PET-MAD-S 1.6 (machine-learned potential) predicts that CsTcF6 (R-3m) has a bulk modulus K of 14 GPa.
MACE-MPA-0 (machine-learned potential) gives SrZnOTe (P63mc) a bulk modulus K of 42 GPa.
HSEsol gives NbRu2Zn (Fm-3m) (lattice fixed to that of WRu2Zn) a bulk modulus K of 296 GPa.
DFT-LDA gives LaCoSn (P4/nmm) a bulk modulus K of 74 GPa.